First-principles data

LaNiBi (space group F-43m) was studied in r²SCAN, where its largest Pockels coefficient equals 3.65 pm/V, its largest n3r equals 344 pm/V, its largest n3r over the permittivity along the field equals 14.3 pm/V and its refractive index equals 4.552.
NaSbP₂S₆ (space group #4) was studied in r²SCAN, where its largest Pockels coefficient equals 12.9 pm/V, its largest n3r equals 161 pm/V and its largest n3r over the permittivity along the field equals 13.6 pm/V.
Within r2SCAN and r2SCAN+rVV10, Hf(H2PO4)(PO4)·2H2O (space group P21) is found to have a largest Pockels coefficient of 0.81 pm/V, a largest n3r of 3.16 pm/V and a largest n3r over the permittivity along the field of 0.46 pm/V.
Within r²SCAN, Cu₂InBSe₄ (space group #82) is found to have a largest Pockels coefficient of 4.63 pm/V, a largest n3r of 132 pm/V and a largest n3r over the permittivity along the field of 11.2 pm/V.